Calculated properties

| formula | system | method | highest occupied level of the slab's upper half (relative to vacuum) [eV] | lowest unoccupied level of the slab's upper half (relative to vacuum) [eV] |
|---|---|---|---|---|
| rearranged form of fluorinated monoclinic HfO2(-111), with F | 1.31 nm^2 surface supercell | r²SCAN+rVV10 | -9.97 | -4.01 |